Computed values

crystal & space group & system & functional & remark & result \\
\hline
K2NiF4-type Ca$_2$SiO$_4$ & - & (001) slab, 17.4 Å film & HSE06 & - & conduction band minimum below the vacuum level 0.7 eV \\
BaPd2GeAs & I4/mmm & - & r2SCAN+rVV10 & - & cell volume per atom 21 Å³ per atom \\
Ti$_3$Ru$_2$ & P4/mmm, tetragonal & (110) slab, 6.5 Å film & vdW-DF-cx & doubtful: it includes the strain energy of another functional's geometry & E$_{surf}$ 2.8 J m⁻² \\
BaIr2Ga9 & P6/mmm & neutral Ir vacancy, 24-atom cell, from the pure elements & MS-B86bl & doubtful: it includes the strain energy of another functional's geometry & defect formation enthalpy ΔH$_f$ 2.0 eV \\